Crystal, Theory, Remark, Result
hexagonal ZnO(101̄0)/trigonal Se(101̄0) interface, r2SCAN+rVV10, -, ideal work of separation 0.592 J m⁻²; shortest interatomic distance across the interface 2.61 angstrom; dipole potential step across the interface 0.770 eV
"Fm-3m Ag(111) on F-43m GaSb(111)B, fit 2", r2SCAN+rVV10, this method failed a lab check: work of separation, ideal work of separation 1.23 J m⁻²
tetragonal SrHCl(001)/tetragonal CaHI(001) interface, r2SCAN+rVV10, -, ideal work of separation 0.317 J m⁻²; shortest interatomic distance across the interface 3.78 angstrom; dipole potential step across the interface 0.0542 eV
orthorhombic CaCl₂(110)/rhombohedral KErS₂(101̄4) interface, r2SCAN+rVV10, -, ideal work of separation 0.589 J m⁻²; shortest interatomic distance across the interface 2.84 angstrom; dipole potential step across the interface 1.83 eV